Within LDA (VWN), CuAl in P2/m is found to have an electronic density of states near the Fermi level (within about 0.2 eV) of 0.327 states/eV per atom.
Within LDA (VWN), Cd4Br3Cl5 in Pm is found to have a calculated Eg of 2.67 eV.
AgGaAl5 in P4/mmm was studied in HSE, where its calculated Eg equals 0.00 eV.
Within GGA-PBEsol, TaNbPt2 in C2/m (+0.8% biaxial strain parallel to (001)) is found to have an atomic volume of 16.1 Å^3/atom.